r2SCAN predicts that infinite-layer SrFeO$_2$ (space group #123) has a calculated band gap of 0.5 eV.